Ir5Fe3 [Cmmm], temperature: 1600
functional: PET-OMat corrected by r2SCAN, by classical dynamics at 300 K
αL(300 K) from MD with a DFT-corrected MLIP: 8.7 ppm/K